DFT results

crystal  space group  system  theory  remark  result
SrCu2GeS4  P3221  neutral S vacancy (site 2 of 2), 24-atom cell, from the pure elements  r²SCAN+SOC  -  formation energy 2.26 eV
Rb2Ag4S3  C2/m  Pb substituting for Ag (8-fold site), 12.5% Pb  DFT (LDA)  -  calculated E_gap (HOMO-LUMO) 0.000 eV
Na₂ScCrSe₄  P2/m  substitutional As impurity at the Se site (next to 1 Cr, 3 Na and 2 Sc), 1 in 16  LDA+U  doubtful: the moment doesn't fit the electron count, so bands are partly filled on this k-mesh  net μ_spin per cell 11.27 μ_B; largest local spin magnetic moment μ_spin 3.237 μ_B
MgZn₃S₂Te₂  P3m1  neutral Te vacancy (site 1 of 4), 48-atom cell, from the pure elements  DFT (PBEsol)  -  formation energy 2.80 eV